Simulation summary

tetragonal GaAu4Ca2Ge3 (P-4m2, tetragonal) (+1% uniaxial strain along [001]) was studied in r2SCAN, where its lattice constant a equals 4.303 Å, its unit-cell parameter c equals 11.02 Å, its ρ_calc equals 9.408 g/cm³, its ⟨d_NN⟩ equals 2.701 Å, its d_min(Ca–first shell) equals 3.259 Å and its maximum first-shell bond length around calcium equals 3.567 Å. Within PBEsol, Mg2CuAlS4 (I-42m) (on the lattice of Mg2CuAlSe4) (remark: doubtful) is found to have a m_h* (harmonic average over directions) of 1.670 m₀. Within HSE06+D3(BJ), monoclinic Pt3SnS3Se5 (Pm, monoclinic) (-1% biaxial strain in the (001) plane) is found to have a calculated energy band gap of 1.0 eV. C12H4F4Cl2Se2 (P-1) was studied in HSE06+D3 (remark: doubtful), where its m_h* (harmonic average over directions) equals 1.050 m₀. ferroelectric orthorhombic HfO2 was studied in B1WC, where its calculated energy band gap equals 5.8 eV. As measured, HfO2 (phase not stated) has a band gap of 5.5 eV (bulk). monoclinic AlGaPSb (P2/m, monoclinic) was studied in AM05, where its calculated energy band gap equals 0.0 eV. Within r2SCAN, orthorhombic NiPtPd2Si4 (Amm2, orthorhombic) is found to have a volume per atom of 14 Å³ per atom. HgMgTe2 (P63mc) was studied in PBEsol (remark: doubtful: the gap is so narrow that the bands may be inverted), where its electron effective mass equals 0.03 m₀.